r2SCAN meta-GGA run on BaPdV2O8 in P-3, at 300 K finished: cubic anharmonic force as a percentage of the harmonic force at classical thermal displacements = 15, percentage share of four-phonon interactions in the scattering of heat-conducting phonons = 11, tunnelling contribution as a percentage of thermal conductivity = 11
HSE06 hybrid DFT run on La2AlVO6 in P21/c finished: optical permittivity ε_opt = 4.52, refractive index (RI) = 2.13, linear birefringence = 0.078, reflectivity below the band gap = 0.130, αe = 14.9 Å³ per formula unit